monoclinic Mg₂TaN₃ (No. 12)
functional: r²SCAN+D3(BJ)-ATM
formation energy per atom: -1.37 eV per atom